Simulation summary

bare Mo(110), band of the antisymmetric C-H stretch of CH3 bonded to Ga and Mo (one mode per cell) at the reacting site after the step GaMe3 → GaMe2* + Me*, 1.1 nm² cell by r2SCAN+rVV10 (remark: not checked against measurements; the product may have lower forms) => IR intensity per cell from the dynamic dipole normal to the surface 0.1 km/mol